Computed values

When AuCa (Cmcm, No. 63) is calculated with PBEsol+SOC, the phonon energy ħω below which 50% of the resistivity ρ(77 K) arises is 7.4 meV.
When AlGaIr2 (P4/mmm, No. 123) is calculated with PBEsol+SOC, the phonon energy ħω below which 50% of the resistivity ρ(77 K) arises is 10 meV.
We ran PBEsol+SOC on Ti3Mn2Pt (P4/mmm) and found that its phonon energy ħω below which 50% of the resistivity ρ(77 K) arises is 12 meV.
When Hf3B4 (Immm) is calculated with DFT (r2SCAN), the phonon energy ħω below which 50% of the resistivity ρ(77 K) arises is 19 meV.
We ran DFT (r2SCAN) on Rh4ZrY3 (P4/mmm, No. 123) and found that its phonon energy ħω below which 50% of the resistivity ρ(77 K) arises is 10 meV.
When Ba2Nb5O9 (P4/mmm) is calculated with DFT (r2SCAN), the phonon energy ħω below which 50% of the resistivity ρ(77 K) arises is 23 meV.
When Pt3Ca2Si (R-3m, No. 166) is calculated with PBEsol+SOC, the phonon energy ħω below which 50% of the resistivity ρ(77 K) arises is 11 meV.
We ran DFT (r2SCAN) on TbNiGe3 (Cmmm) and found that its phonon energy ħω below which 50% of the resistivity ρ(77 K) arises is 12 meV.
We ran DFT (r2SCAN) on AlGa2Ni2 (P-3m1, No. 164) and found that its phonon energy ħω below which 50% of the resistivity ρ(77 K) arises is 20 meV.
When IrBaGe3 (I4mm, No. 107) is calculated with PBEsol+SOC, the phonon energy ħω below which 50% of the resistivity ρ(77 K) arises is 12 meV.
We ran PBEsol+SOC on GaPdHf (P-62c, No. 190) and found that its phonon energy ħω below which 50% of the resistivity ρ(77 K) arises is 6.9 meV.
We ran DFT (r2SCAN) on PtSi (I4/mcm, No. 140) and found that its phonon energy ħω below which 50% of the resistivity ρ(77 K) arises is 9.1 meV.
When ScAu2In (Fm-3m) is calculated with DFT (r2SCAN), the phonon energy ħω below which 50% of the resistivity ρ(77 K) arises is 5.0 meV.
We ran PBEsol+SOC on Sc5Bi4Te (I4/m) and found that its phonon energy ħω below which 50% of the resistivity ρ(77 K) arises is 11 meV.
When Ta2Ge (I4/mcm, No. 140) is calculated with DFT (r2SCAN), the phonon energy ħω below which 50% of the resistivity ρ(77 K) arises is 11 meV.
When TaTe3 (Cmcm, No. 63) is calculated with PBEsol+SOC, the phonon energy ħω below which 50% of the resistivity ρ(77 K) arises is 11 meV.